First-principles data

Crystal  Theory  Remark  Log10 of the rate constant in cm³ molecule⁻¹ s⁻¹ (100 °C, high-pressure limit)  Log10 of the rate constant in cm³ molecule⁻¹ s⁻¹ (200 °C, high-pressure limit)  Log10 of the rate constant in cm³ molecule⁻¹ s⁻¹ (300 °C, high-pressure limit)  Log10 of the rate constant in cm³ molecule⁻¹ s⁻¹ (400 °C, high-pressure limit)
homogeneous gas reaction in which TaH3I2 and SiH4 swap ligands to yield TaH4I and SiH3I  transition-state theory with Eckart tunneling on ωB97M-V//ωB97X-D3(BJ)  not checked against measurements  -24.1  -21.3  -20.0  -19.2